Within MACE-MPA-0 (machine-learned potential), Ni$_{2}$SnSb in R-3m, No. 166 is found to have a lowest optical phonon at the zone centre (negative if imaginary) of 72.50 cm⁻¹.
CuGaSTe in I2$_{1}$2$_{1}$2$_{1}$, No. 24 was studied in SevenNet-l3i5 (machine-learned potential), where its volume equals 23.4 Å³ per atom.
Within r2SCAN, TaAu in Pmmn, No. 59 is found to have a bulk modulus of 209 GPa.
Sc2ZrInO (scandium zirconium indium oxide) in P4/mmm was studied in r2SCAN, where its volume equals 17.7 Å³ per atom.
Within HSE06, CaRu2S5O in Cm is found to have a computed band gap of 0.00 eV.
Within r2SCAN+D3(BJ), InAlSe$_{2}$Te in Cm, No. 8 (+1.6% (001) biaxial strain) is found to have an energy relative to the unstrained cell of 4.939 meV/atom and a mean in-plane stress, positive in tension of 1.863 GPa.
Experimentally, unstrained Zn2TiO4 (cubic inverse spinel, Fd-3m) has an optical gap of 3.56 eV (direct Tauc plot, phase assigned within multiphase powder, diffuse reflectance Tauc plot). Within r2SCAN, Zn$_{2}$TiO$_{4}$ in C2/m, No. 12 (in the unit cell of Zn$_{2}$HfO$_{4}$) is found to have a computed smallest direct gap of 2.560 eV.
Within HSE06, Pb$_{3}$CdSe$_{2}$Te$_{2}$ in R3m, No. 160 is found to have a computed band gap of 0.94 eV.
Within HSE06, Sr$_{2}$RuGa in R3m, No. 160 is found to have a formation energy of -0.19 eV per atom.
Within PBEsol, BaMgAgBi in F-43m, No. 216 is found to have a volume of 28.5 Å³ per atom.
Within r2SCAN, YTlSSe in P-6m2, No. 187 (-2.4% uniaxial strain parallel to [0001]) is found to have a volume of 27.3 Å³ per atom.
Within r2SCAN, Ca3PBr3 in Pm-3m (-0.5% uniaxial strain along [001]) is found to have a density of 3.230 g/cm³, a mean distance to the nearest neighbour of 2.920 Å, a shortest distance from Ca to its first shell of neighbours of 2.918 Å, a longest distance from Ca to its first shell of neighbours of 2.934 Å and a mean transverse strain of 0.062 %.
Ga$_{2}$Te$_{5}$ in Cmc2$_{1}$, No. 36 was studied in rVV10, where its shear modulus (Hill average) equals 11.87 GPa, its Young's modulus (Hill average) equals 30.20 GPa, its highest zone-centre vibration of the computed cell equals 226.5 cm⁻¹ and its Poisson's ratio (Hill average) equals 0.272.
ZnGaAl in F-43m was studied in SevenNet-0 (machine-learned potential), where its longitudinal speed of sound in a polycrystal equals 3.915 km/s, its transverse speed of sound in a polycrystal equals 1.544 km/s and its elastic Debye temperature equals 198.3 K.
ScZrGa in I4mm (on the lattice of ScZrAl) was studied in HSE06, where its density of states within about 0.2 eV of the Fermi level equals 0.515 states/eV per atom and its mean Fermi velocity equals 4.433 10⁵ m/s.
Lu$_{2}$Y$_{2}$GaN$_{5}$ in R-3m, No. 166 was studied in r2SCAN, where its hole mass (harmonic mean over directions) equals 0.495 m_e.
Experiment gives RuO2 (P42/mnm) a = 4.492, c = 3.107 Å (rutile, Guinier X-ray diffraction) and a density of 6.97 g/cm³ (tetragonal, relative density). rutile-type RuO$_{2}$ was studied in r2SCAN, where its lattice constant a equals 4.480 Å, its lattice constant c equals 3.106 Å, its density equals 7.087 g/cm³, its mean distance to the nearest neighbour equals 1.935 Å, its shortest distance from O to its first shell of neighbours equals 1.935 Å and its longest distance from O to its first shell of neighbours equals 1.983 Å.
CuInSSe in I2$_{1}$2$_{1}$2$_{1}$, No. 24 was studied in CHGNet 0.3.0 (machine-learned potential), where its volume equals 23.5 Å³ per atom.
Within HSE06+BSE, Ca$_{4}$H$_{5}$F$_{3}$ in P-43m, No. 215 is found to have a binding energy of the lowest direct exciton of 1.070 eV, an energy of the lowest bright exciton of 3.539 eV and a refractive index at 589 nm with excitons of 1.991.
Within HSE06, Na$_{2}$ZnSiTe$_{4}$ in I-4, No. 82 is found to have a formation energy of -0.61 eV per atom.
Ni$_{2}$CuIn$_{3}$ in P-3m1, No. 164 was studied in PBEsol, where its density of states within about 0.2 eV of the Fermi level equals 0.317 states/eV per atom, its shear modulus (Hill average) equals 38.68 GPa, its Young's modulus (Hill average) equals 105.3 GPa, its elastic constant C11 equals 196.9 GPa, its elastic constant C12 equals 100.5 GPa and its elastic constant C13 equals 81.71 GPa.
Within rev-vdW-DF2, LiNbO3-type ZnTiO$_{3}$ is found to have a volume of 10.4 Å³ per atom.
ZrWS$_{3}$Te in P3m1, No. 156 was studied in vdW-DF2, where its density of states within about 0.2 eV of the Fermi level equals 0.482 states/eV per atom, its shear modulus (Hill average) equals 14.05 GPa, its Young's modulus (Hill average) equals 36.43 GPa, its elastic constant C11 equals 85.44 GPa, its elastic constant C12 equals 23.32 GPa and its elastic constant C13 equals 11.87 GPa.
Pb3Zn2Se2Te3 in R3m was studied in HSE06, where its computed smallest direct gap equals 1.102 eV and its hole mass (harmonic mean over directions) equals 0.339 m_e.
Within PBEsol, MoNiAl$_{2}$ in Fm-3m, No. 225 (+2% (001) biaxial strain) is found to have a computed band gap of 0.00 eV.
Within r2SCAN, monoclinic Cu$_{2}$GeS$_{3}$ in Cc, No. 9 (+1% (010) biaxial strain) (remark: without LO-TO splitting) is found to have a highest zone-center phonon frequency of 391 cm⁻¹.
Within MACE-MPA-0 (machine-learned potential), Ba$_{2}$Au$_{2}$Sn in Immm, No. 71 (+3% (100) biaxial strain) is found to have a lowest optical phonon at the zone centre (negative if imaginary) of 45.46 cm⁻¹.
ZrV$_{2}$Ru$_{3}$ in P4/mmm, No. 123 was studied in r2SCAN+SOC, where its density of states within about 0.2 eV of the Fermi level equals 0.797 states/eV per atom.
ordered TiPtGe$_{0.5}$Si$_{0.5}$ in R3m, No. 160 was studied in PET-OMat-S (machine-learned potential), where its lowest optical phonon at the zone centre (negative if imaginary) equals 81.30 cm⁻¹.
TiNiIrSn in I-4m2, No. 119 (in the unit cell of TiIrRhSn) was studied in r2SCAN, where its largest spin moment on one atom equals 0.612 μB.
Within LDA, Mg2Sc3AlO8 in R-3m (remark: doubtful: it includes the strain energy of another functional's geometry) is found to have a formation energy of -3.63 eV per atom.
TiCr2 in Fd-3m was studied in HSE06, where its density of states within about 0.4 eV of the Fermi level equals 0.383 states/eV per atom.